Calculated properties

Q: What does r2SCAN meta-GGA give for CuLiTe [P4/nmm]?
A: The D_calc is 5.73 g/cc and the crystal binding energy relative to isolated atoms is 3.18 eV per atom.